With r2SCAN, we obtain for an O atom (bonded to 1 In and 2 Ga; 2.42 Å from the defect) at an O vacancy (charge 0; the missing O was bonded to 2 In and 1 Ga; nearest metals Ga at 1.5 Å, In at 1.7 Å, In at 2.5 Å, Ga at 2.8 Å and Zn at 3.1 Å) in amorphous InGaZnO_x (In/Ga/Zn molar ratio 2/3/1) (remark: such values missed their lab check; a learned potential made the glass) a ¹⁷O QCC (C_Q) of 5.72 MHz and an EFG tensor asymmetry of 0.74.

With LAK on r2SCAN geometries, we obtain for an O atom (bonded to 3 Ga and 1 Zn; 3.05 Å from the defect) at an O vacancy (charge +2; the missing O was bonded to 1 In and 2 Ga; nearest metals In at 2.4 Å, Ga at 2.4 Å, Zn at 2.7 Å, Zn at 2.8 Å and Zn at 3.0 Å) in amorphous InGaZnO_x (In/Ga/Zn molar ratio 1/2/1) (remark: such values missed their lab check; a learned potential made the glass) a ¹⁷O QCC (C_Q) of 3.05 MHz.